Computed values

[PBEsol at r2SCAN's lattice] diamond cubic Si (Fd-3m), complex of a gold substitutional and a boron substitutional, charge state +1, C_3v symmetry: average B–Si bond length (3 bonds of the defect B, 64-site supercell, single k-point) = 2.051 Å